First-principles data

compound; space group; case; method; remark; result
monoclinic HfO2; P2_1/c; P-on-O substitution (P_O), 4-fold Hf-coordinated O site, mean distance 2.20 Å, total magnetic moment 0 μB for q = +5 and 1 μB for q = +4, metastable configuration for q = +5; DD-r2SCAN; "it has rearranged away from the named sites; one charge is never the lowest (negative U); an unsure charge correction; one vibration describes it poorly; the host also self-traps holes; such barriers missed their lab check, and real ones can be far lower"; "classical hole capture barrier at charge +4 from the configuration coordinate diagram 0.09 eV; E_b (Marcus), hole capture, q = +4 0.01 eV"
GaN; -; O interstitial (O_i), total magnetic moment 1 μB for q = -1 and 0 μB for q = -2, metastable configuration at q = -1; HSE06; "one charge is never the lowest (negative U); the carrier changes its orbital on the way; from an extrapolated curve; such barriers missed their lab check, and real ones can be far lower"; classical hole capture barrier at charge -2 from the configuration coordinate diagram 0.36 eV
beta-Si3N4; P6_3/m; S-on-N substitution (S_N), on N bonded to 3 Si at 1.73 Å on average, magnetization 0 μB per cell at charge +1 and 1 μB per cell at charge 0; DD-r2SCAN; "one charge is never the lowest (negative U); one vibration describes it poorly; the carrier changes its orbital on the way; from an extrapolated curve; such barriers missed their lab check, and real ones can be far lower"; classical barrier for electron capture at charge state +1 (configuration-coordinate diagram) 0.01 eV
alpha-Al2O3; -; Ir interstitial (Ir_i), net spin moment: 0 μB for charge +1, 1 μB for charge 0; HSE06; "one charge is never the lowest (negative U); from an extrapolated curve; such barriers missed their lab check, and real ones can be far lower"; classical barrier for electron capture at charge state +1 (configuration-coordinate diagram) 0.04 eV